- Ga-III (101) surface, slab thickness = 9.5 Å: HSE12s theoretical electronic band gap 0.00 eV; vs observed: bulk Ga (phase not stated): band gap = 0 eV (a metal, no gap)
- α-cristobalite BeF₂ (001) surface, slab thickness = 8.3 Å: LDA theoretical electronic band gap 6.71 eV
- Co₈Sn (100) surface [I4/mmm], slab thickness = 11.3 Å: HSE06 theoretical electronic band gap 0.00 eV
- HfTa₄Nb₅ [P4/mmm]: r2SCAN+D3(BJ)-ATM+SOC theoretical electronic band gap 0.00 eV